Simulation summary

AuGe<sub>3</sub>La [I4mm] by r2SCAN → absorption cross section per unit volume of a small sphere in water from 400 to 700 nm 11 μm²/μm³, absorption cross section per unit volume of a small sphere in water from 700 to 1350 nm 3.2 μm²/μm³